Simulation summary

## clean W(110), C atom (bonded to 2 F and C, and to W of the surface; one of 2 alike) of intact adsorbed hexafluorobutadiene, 0.88 nm⁻² coverage
r²SCAN+rVV10 results
remark: at best metastable, as a reacted form is lower
shortest C–F bond length: 1.35 Å
max. C-F bond distance: 1.49 Å
d(C–C): 1.51 Å
C–W(surf) bond length: 2.19 Å
height h above the top non-H atom of the adsorbate-free slab: 2.1 Å